DFT results

When AlSn (space group No. 187) (uniaxial [0001] strain of -3%) is calculated with GGA-PBE, the frequency of the lowest Γ-point optical mode (negative values denote imaginary frequencies) is 116.3 cm⁻¹. When Ca4PBiO (space group No. 107) is calculated with MACE-MPA-0 (machine-learned potential), the frequency of the lowest Γ-point optical mode (negative values denote imaginary frequencies) is 67.62 cm⁻¹. We ran MACE-MPA-0 (machine-learned potential) on Au2CuIn3Sn6 (space group No. 8) and found that its frequency of the lowest Γ-point optical mode (negative values denote imaginary frequencies) is 15.15 cm⁻¹. When WRe (space group Cmmm) (+1% biaxial strain in the (100) plane) is calculated with SevenNet-l3i5 (machine-learned potential), the frequency of the lowest Γ-point optical mode (negative values denote imaginary frequencies) is 54.21 cm⁻¹. We ran MACE-MPA-0 (machine-learned potential) on PdPt3SiGe3 (space group Pm) and found that its frequency of the lowest Γ-point optical mode (negative values denote imaginary frequencies) is 41.01 cm⁻¹. When AlGaMgO4 (space group No. 160) is calculated with GGA-PBE, the frequency of the lowest Γ-point optical mode (negative values denote imaginary frequencies) is 127.6 cm⁻¹, the mean high-frequency relative permittivity is 3.530, the orientationally averaged refractive index in the long-wavelength limit is 1.879 and the extraordinary minus ordinary refractive index is 0.005. We ran PET-OMAD-S (machine-learned potential) on Pb4C3Ge (space group No. 38) and found that its frequency of the lowest Γ-point optical mode (negative values denote imaginary frequencies) is 39.58 cm⁻¹. When wurtzite BP (space group P63mc) is calculated with r²SCAN, the frequency of the lowest Γ-point optical mode (negative values denote imaginary frequencies) is 224.5 cm⁻¹.